First-principles data

Compound, Space group, System, Functional, Result, experiment
beta-tin Ge, I41/amd, -, GFN1-xTB (tight binding), density of states within about 0.2 eV of the Fermi level 0.407 states/eV per atom; mean Fermi velocity 12.68 10⁵ m/s, -
Lu2NiSi3, P-6m2, -, DFT-r2SCAN, density of states within about 0.2 eV of the Fermi level 0.641 states/eV per atom, -
Cr3Si-type V3Ni, -, -, RPBE, density of states within about 0.2 eV of the Fermi level 1.400 states/eV per atom, -
high-temperature hexagonal caesium copper trichloride, P63/mmc, pressure: 2 GPa, DFT-PBE, density of states within about 0.2 eV of the Fermi level 0.725 states/eV per atom; spin polarisation near the Fermi level -94.89 %; largest spin moment on one atom 0.525 μB, "CsCuCl3 (hexagonal, P6122) at ambient pressure: ordered moment 0.58 μB (for Cu, 4.2 K)"